DFT results

We ran PBEsol on r2SCAN geometries on rhodium interstitial in amorphous Ta2O5 (q = +2, E_F = E_g/2 above the VBM, average of the lowest-energy sites of all cells) (remark: not checked against measurements; a learned potential made the glass) and found that its E_sol vs. bulk Rh is 1.68 eV and its solution energy referenced to the isolated Rh atom is -5.00 eV.
We ran optB88-vdW//rev-vdW-DF2 on the reaction SiHF3* → SiHF2* + F* on Rh(100) (remark: the same calculation in rev-vdW-DF2 missed its lab check; it probably has a faster way to split; DFT didn't follow the whole path) and found that its energy barrier for the surface reaction from the adsorbed initial state is 0.73 eV and its E_TS relative to the gas-phase reactant is 0.44 eV.
When an N atom (in C9H16HfN2; bonded to 2 C and Hf, and to Hf of the surface; N-C 1.48 Å, N-Hf 2.23 Å, N-surface Hf 2.44 Å) of the adsorbed product of the step O-Hf(C5H5)(NMe2)2* + O → O-Hf(C5H5)(NMe2)(NMeCH2)* + OH (earlier: HfCp(NMe2)3 binds at O-H and loses NMe2 as HNMe2) on hydroxylated monoclinic HfO2(-111), with 2.3 terminal OH and 2.3 bridging OH per nm² (coverage 0.76 per nm²) is calculated with HSE06 ΔSCF on r2SCAN+rVV10 geometries (remark: not checked against measurements; the product may have lower forms), the N 1s core-level shift (CLS) vs. N bonded to 2 C and Hf in gas-phase CpHf(NMe2)3, averaged over 3 such atoms is 0.35 eV.
When an O atom (neighbours Ga at 1.80 Å (which has 4 O), Ga at 1.94 Å (4 O), In at 2.11 Å (5 O)) in amorphous InGaZnO4 (cooled at 270 K/ps) (defect-free, quenched sample 6, rearranged to a lower form, 1 eV broadening, energy scale calibrated to ZnO's measured peak) is calculated with r2SCAN with half a core hole (remark: such values missed their lab check; a learned potential made the glass), the rising-edge energy at 0.25 Mb in the O K-edge absorption spectrum is 532.24 eV, the center of mass of the O K-edge XAS spectrum between 528 and 548 eV is 539.17 eV, the 1st peak energy in O K-XANES (of 3 peaks) is 535.8 eV, the O K-edge absorption peak energy (2nd of 3 peaks) is 539.3 eV and the energy of the 3rd of 3 peaks in the O K-edge XAS spectrum is 545.3 eV.
When an H atom (neighbours Zn at 1.61 Å (which has 3 O), Zn at 1.64 Å (3 O); nearest O at 2.50 and 2.71 Å) at interstitial H (charge -1; as H on metal; nearest metals Zn at 1.6 Å, Zn at 1.6 Å, In at 2.9 Å, In at 2.9 Å and In at 3.2 Å) in amorphous InZnO_x (In/Zn = 1/1) is calculated with DFT (r2SCAN) (remark: such values missed their lab check, which had only other elements; a learned potential made the glass; usually not the lowest form at this charge; includes a lasting rearrangement of the glass), the C_Q(²H) is 0.064 MHz and the electric-field-gradient (EFG) asymmetry η is 0.58.
We ran RPBE//rev-vdW-DF2 on the reaction SiICH3* → SiCH3* + I* on Si-terminated ZrSi2(021) (axes c < a < b) (remark: not checked against measurements) and found that its ΔE_rxn (species adsorbed separately) is -0.84 eV.
When an O atom (neighbours Ga at 1.88 Å (which has 3 O), In at 2.05 Å (5 O), In at 2.18 Å (6 O); 2.96 Å from the defect) at an O vacancy (charge 0; the missing O was bonded to 1 In, 1 Ga and 1 Zn; nearest metals Ga at 1.4 Å, Zn at 1.6 Å, In at 2.1 Å, Zn at 3.3 Å and Zn at 3.4 Å) in amorphous In-Ga-Zn-O (In:Ga:Zn = 5:1:3) (1 eV broadening applied, energy calibrant: measured ZnO peak) is calculated with LAK with a full core hole on r2SCAN geometries (remark: such values missed their lab check; a learned potential made the glass), the rising-edge energy at 0.25 Mb in the O K-edge absorption spectrum is 531.73 eV, the center of mass of the O K-edge XAS spectrum between 528 and 548 eV is 538.17 eV, the 1st peak energy in O K-XANES (of 3 peaks) is 533.4 eV, the O K-edge absorption peak energy (2nd of 3 peaks) is 536.9 eV and the energy of the 3rd of 3 peaks in the O K-edge XAS spectrum is 543.7 eV.
We ran HSE06 on r2SCAN geometries on an O atom (bonded to 4 Ga; to 3 Ga without the defect; 3.78 Å from the defect) at an O vacancy (charge +2; the missing O was bonded to 3 Ga; nearest metals Ga at 2.0 Å, Ga at 2.0 Å, Ga at 2.3 Å, Ga at 2.8 Å and Ga at 3.0 Å) in amorphous In-Ga oxide (In:Ga = 1:5) (remark: such values missed their lab check; a learned potential made the glass) and found that its ¹⁷O NMR quadrupolar coupling parameter C_Q is 4.38 MHz.
When GaAs (F-43m) with Zr on 1.56% of the Ga sites (3.4×10²⁰ cm⁻³) (periodic array of neutral dopants, at the undoped r2SCAN lattice) is calculated with DFT (r2SCAN), the average relative change in lattice parameter for an unconstrained cell is 0.178 % and the lattice strain Δa/a_0 normalised by the number of dopant atoms per unit volume is 5.19 Å^3.
We ran PBEsol ΔSCF on r2SCAN geometries on a complex of Na substituting for Zn and a Zn vacancy in zinc-blende ZnS (#216) (charge -1, atom: Zn with 4 S at 2.30 to 2.41 Å and 1 Na at 2.97 Å, 3.0 Å from the defect) (remark: such values missed their lab check, which had only other elements) and found that its Zn 2p core-level binding energy shift from the defect-free crystal is -0.64 eV.
We ran BEEF-vdW on rev-vdW-DF2 geometries on an ordered monolayer of the thiol C2H6S (R-SH → RS* + H*, R = ethyl, H* on a surface anion) on bare (10-10) surface of AlN (surface density 2.59 molecules per nm², 2 in each cell) (remark: not checked against measurements) and found that its ΔE_rxn per molecule (vs uncoated surface + gas, negative if favourable) is -2.87 eV.
We ran TASK on an Al vacancy near the pseudomorphic Al0.25Ga0.75N/GaN(0001) interface (3.5 Å into Al0.25Ga0.75N from interface 2, N-face GaN (000-1) / Al0.25Ga0.75N, 4-fold N coordination) (remark: one site in one model; the defect moves or rebonds away from this site; the same calculation in HSE06 missed its lab check) and found that its trap energy E_T − E_V for the +3/0 transition, with respect to the GaN valence band is 0.08 eV.
We ran HSE06 + transition-state theory with a kT/h prefactor on a dangling-bond center Ga2Al≡As• near the interface between Al2O3 and an As-terminated GaAs(001) substrate (1.0 Å into the GaAs from interface 2, the lower As-terminated (001) face of GaAs against Al2O3, total charge +1, reaction: among the atoms of As-H, a step that breaks As-H and forms As-H and As-As) (remark: one path at one site in one model; a more direct path may be much lower; not checked against measurements) and found that its log10 of the ZPE-corrected forward rate constant in s⁻¹ at 125 °C is 0.7 and its log10 of the ZPE-corrected forward rate constant in s⁻¹ at 400 °C is 5.9.
We ran r2SCAN+rVV10//rev-vdW-DF2 on the reaction AlH3(N(CH3)3)* → AlH3* + N(CH3)3* on Al/Sc-terminated Al3Sc(111) precovered with 6.9 Cl per nm² (supercell area of 1.16 nm²) (remark: the same calculation in rev-vdW-DF2 missed its lab check on clean surfaces' barriers; an adsorbed state may be short-lived; it may split as it lands; only an estimate, as no saddle converged) and found that its energy barrier for the surface reaction from the adsorbed initial state is 0.83 eV.
When a free-standing wurtzite (P6_3mc) ZnO(0001) slab with 6 cation layers (4 H⁺ on the negative surface balanced by as many NH2⁻ on the positive surface, adsorbed in a 36 Å² (2×2) cell) is calculated with r2SCAN on r2SCAN+rVV10 geometries (remark: not checked against measurements; some molecules are loosely bound and turn easily; sensitive to the arrangement of H), the vacuum-level shift on going from the negatively to the positively polarised face is -0.11 eV.
When the reactant complex of the gas-phase ligand exchange ScCp2Cl + Al(CH3)3 → Sc(CH3)Cp2 + Al(CH3)2Cl (singlet) is calculated with PBE0-D3(BJ)//ωB97X-D3(BJ) (remark: not checked against measurements), the relative enthalpy at 298 K (vs. separated reactants) is -32.2 kJ/mol.